DFT results

Q: What does transition-state theory on optB88-vdW//r²SCAN+rVV10 give for the reaction [C2HN3]H* + RuO4 → [C2HN3]ORuO2(OH)* at a full inhibitor layer of 1,2,4-triazole (bound by triazole → C2H2N3* + ½ H2; 5.6 per nm²) on TiN (100), bare (1.78 nm² cell, gas at 10 Pa) (remark: not checked against measurements; with estimated vibrations)?
A: The log10 of the site-normalised net rate (s⁻¹) at 250 °C, parallel reactions not considered is -10.8 and the log10 of the site-normalised net rate (s⁻¹) at 350 °C, parallel reactions not considered is -9.1.

Task: estimate the transition-state theory on rev-vdW-DF2//r²SCAN+rVV10 result for the reaction Ru(dmbd)(CO)3 → Ru(dmbd)(CO)2* + CO (Ru(dmbd)(CO)3 = tricarbonyl(2,3-dimethylbutadiene)ruthenium) on Si0.5Ge0.5(100)-(2×1), with one H on each dimer atom (1.22 nm² cell, gas at 10 Pa) (remark: this method missed its lab check on sticking probabilities; one random arrangement of the alloy; with estimated vibrations).
Answer: Arrhenius activation energy referenced to the adsorbed state at 250 °C 1.53 eV, log10(k/s⁻¹) from the adsorbed state at 250 °C -1.0, log10 kr (reverse reaction, kr in s⁻¹) at 250 °C 5.6 and log10 of the reactive uptake coefficient at 250 °C -15.0

Q: What does r²SCAN+rVV10 give for the reaction 2 C3H4F3S* → (C3H4F3S)2 at a full inhibitor layer of CF3C2H4SH (bound by CF3C2H4SH → C3H4SF3* + ½ H2; 6.1 per nm²) on Cu(111) (clean surface) (1.48 nm² cell) (remark: this method missed its lab check on layers' densities and losses)?
A: The energy of reaction to the separated products is 2.73 eV.

Task: estimate the r²SCAN+rVV10 result for MoO2Cl2 adsorbed on a full inhibitor layer of bis(dimethylamino)dimethylsilane (bound by SiMe2(NMe2)2 + H* → SiC4H12N* + C2H7N; 1.7 per nm²), less one molecule per cell, on amorphous HfO2 with 6.7 OH per 100 Å² of surface (1.19 nm² cell) (remark: not checked against measurements; includes a rearrangement of the surface; one patch of a glass that a learned potential made).
Answer: E_ads of the molecule (negative = bound) -1.54 eV

Q: What does transition-state theory on rev-vdW-DF2//r²SCAN+rVV10 give for the reaction Hf(NMe2)4 → Hf(NMe2)3* + NMe2* (Hf(NMe2)4 = tetrakis(dimethylamido)hafnium) at a full inhibitor layer of butanethiol (bound by BuSH → C4H9S* + ½ H2; 5.3 per nm²), less one molecule per cell, on W(110)-(2×1)-O (0.5 ML, threefold hollow sites) (1.70 nm² cell, gas at 10 Pa) (remark: not checked against measurements; from a constrained structure, not a true saddle; the final products' energy is unknown; the reference layer relaxed to a lower form; with estimated vibrations)?
A: The log10 of the site-normalised net rate (s⁻¹) at 150 °C, parallel reactions not considered is -41.8, the log10 of the site-normalised net rate (s⁻¹) at 250 °C, parallel reactions not considered is -35.2 and the log10 of the site-normalised net rate (s⁻¹) at 350 °C, parallel reactions not considered is -30.7.

Q: What does optB88-vdW//r²SCAN+rVV10 give for the reaction [C9H15N2]* + Hf(NMe2)4 → NMe2* + [C9H15N2]Hf(NMe2)3* (Hf(NMe2)4 = tetrakis(dimethylamido)hafnium) at a full inhibitor layer of 1,3-diisopropylimidazol-2-ylidene (bound by IiPr → C9H15N2* + ½ H2; 1.9 per nm²) on Ru(0001) (clean surface) (1.57 nm² cell) (remark: not checked against measurements; from a constrained structure, not a true saddle)?
A: The ETS − E(separated reactants) is 3.46 eV and the activation energy from the adsorbed state is 4.41 eV.

Q: What does transition-state theory on rev-vdW-DF2//r²SCAN+rVV10 give for the reaction MoCl5 → MoCl5* (in which the surface's Si-Si bond parts) on hydrogen-terminated silicon (110) surface with one H atom on each topmost Si (1.25 nm² cell, gas at 10 Pa) (remark: this method missed its lab check on sticking probabilities; with estimated vibrations)?
A: The log10(k/s⁻¹) from the adsorbed state at 250 °C is 5.6.

Q: What does ωB97M-V//r²SCAN+rVV10 give for the reaction [C6H5O]* + HfCl4 → Cl* + [C6H5O]HfCl3 at a full inhibitor layer of phenol (bound by phenol + OH* → C6H5O* + H2O; 4.1 per nm²), less one molecule per cell, on amorphous SiO2 with 4.1 OH per nm² (1.45 nm² cell) (remark: not checked against measurements; one patch of a glass that a learned potential made; the slab has a lower form)?
A: The reaction energy before product desorption, relative to the separated reactants is -0.23 eV and the net reaction energy with reactants and products at infinite separation is 0.69 eV.